{"formula": "amorphous SiO2 with 4.1 OH per nm²", "case": "Mo(C6H6)2 adsorbed on a full inhibitor layer of (dimethylamino)trimethylsilane (bound by SiMe3(NMe2) + H* → SiC3H9* + C2H7N; 2.8 per nm²), 1.45 nm² cell, gas at 10 Pa", "xc": "transition-state theory on HSE06-D3(BJ)//r²SCAN+rVV10", "remark": "not checked against measurements; a structure isn't fully relaxed; one patch of a glass that a learned potential made; the slab has a lower form; with estimated vibrations", "log10 of the equilibrium fractional coverage by the intact molecule at 250 °C, ignoring reactions": -7.1}
{"formula": "bare W(110)", "case": "dichlorobis(cyclopentadienyl)hafnium adsorbed on a full inhibitor layer of butanethiol (bound by BuSH → C4H9* + S* + ½ H2; 2.7 per nm²), 1.48 nm² cell, gas at 10 Pa", "xc": "transition-state theory on r²SCAN+rVV10", "remark": "not checked against measurements; with estimated vibrations", "log10 of the equilibrium fractional coverage by the intact molecule at 250 °C, ignoring reactions": -6.0}
{"formula": "bare cobalt(0001)", "case": "tetrakis(dimethylamido)hafnium adsorbed on a full inhibitor layer of 3-hexyne (bound by hexyne → C6H9* + ½ H2; 3.4 per nm²), less one molecule per cell,, 1.47 nm² supercell, gas pressure 10 Pa", "xc": "transition-state theory on rev-vdW-DF2//r²SCAN+rVV10", "remark": "not checked against measurements; with estimated vibrations", "log10 of the equilibrium fractional coverage by the intact molecule at 250 °C, ignoring reactions": -9.3}
{"formula": "NH2/NH-terminated amorphous Si3N4 (4.3 NH2/nm², 4.3 NH/nm²)", "case": "MoCl5 adsorbed on a full inhibitor layer of pivalic acid (bound by tBuCOOH + NH2* → C5H9O2* + NH3; 3.4 per nm²), 1.16 nm² supercell, gas pressure 10 Pa", "xc": "transition-state theory on rev-vdW-DF2//r²SCAN+rVV10", "remark": "not checked against measurements; one patch of a glass that a learned potential made; the slab has a lower form; with estimated vibrations", "log10 of the equilibrium fractional coverage by the intact molecule at 400 °C, ignoring reactions": -9.9}